First-principles data

r2SCAN run on titanium molybdenum germanide TiMoGe [Pnma] finished: bulk modulus K = 185 GPa
r2SCAN run on hafnium gallium nitride Hf4GaN2 [Cmcm] finished: bulk modulus K = 193 GPa
r²SCAN+U run on Li11Mn12(BO3)12 [P1] finished: bulk modulus K = 97 GPa
r²SCAN+U+rVV10 run on copper molybdenum oxide Cu6MoO8 [R-3] finished: bulk modulus K = 157 GPa
r2SCAN run on strontium niobium oxide Sr2NbO4 [I4/mmm] finished: bulk modulus K = 141 GPa
r2SCAN run on rubidium cadmium fluoride Rb2CdF4 [I4/mmm] finished: bulk modulus K = 44 GPa
r2SCAN run on ZnAlON [Pmc21] finished: bulk modulus K = 172 GPa
r2SCAN run on strontium gadolinium copper oxide Sr2GdCu3O7 [Pmmm] finished: bulk modulus K = 140 GPa
r2SCAN run on intermetallic BaMg2Cu2 [C2/m] finished: bulk modulus K = 34 GPa
r2SCAN run on Zn5SeS4 [P3m1] finished: bulk modulus K = 75 GPa
r2SCAN run on niobium chromium boride Nb2CrB2 [P4/mbm] finished: bulk modulus K = 268 GPa
r2SCAN run on intermetallic Zr3Cr2Ga6 [Pmmn] finished: bulk modulus K = 107 GPa